DFT results

When near-interfacial nitrogen vacancy in the Si3N4/GaN(1-100) system (within a-Si3N4, 2.5 Å beyond interface 2, first shell of 3 Si) is calculated with HISS (remark: one site in one model; a metastable level in HSE06; the same calculation in HSE06 missed its lab check), the thermodynamic charge-state transition energy (+2/+1) from the valence band top of GaN is 1.06 eV.

When N on O's site near the interface of Al2O3 on GaN(0001) (2.7 Å into the amorphous Al2O3 from interface 1, the Ga face, (0001), of GaN against Al2O3, at a site bonded to 3 Al) is calculated with HISS (remark: one site in one model; includes a wider rearrangement of the stack; not converged with the cell's size; the same calculation in HSE06 missed its lab check), the thermodynamic charge-state transition energy (+1/0) from the valence band top of GaN is 0.48 eV.

We ran HSE06 hybrid DFT on the nitrogen vacancy with an added fluorine atom near the interface of SiO2 deposited on the polar faces of GaN (Ga-face GaN(0001)/SiO2, interface no. 1, 3.9 Å on the GaN side) (remark: one site in one model; a metastable level; this method missed its lab check) and found that its thermodynamic charge-state transition energy (+2/+1) from the valence band top of GaN is 2.73 eV and its thermodynamic charge-state transition energy (+1/0) from the valence band top of GaN is 2.32 eV.

When the oxygen vacancy with an added hydrogen atom near the interface of Al2SiO5 deposited on GaN(0001) (0.8 Å deep in a-Al2SiO5 on Ga-face GaN (0001), interface 1) is calculated with r2SCAN meta-GGA (remark: one site in one model; the passivant doesn't stay bonded at the defect; the same calculation in HSE06 missed its lab check), the thermodynamic charge-state transition energy (+3/+1) from the valence band top of GaN is 1.24 eV.

When a Ga dangling bond (backed by three N) with Ge in place of the Ga near the interface of HfO2 on GaN(0001) (Ga-face GaN(0001)/HfO2, interface no. 1, 0.7 Å on the GaN side) is calculated with HSE06 hybrid DFT (remark: one site in one model; this method missed its lab check), the thermodynamic charge-state transition energy (+2/+1) from the valence band top of GaN is 1.27 eV and the thermodynamic charge-state transition energy (+1/0) from the valence band top of GaN is 1.68 eV.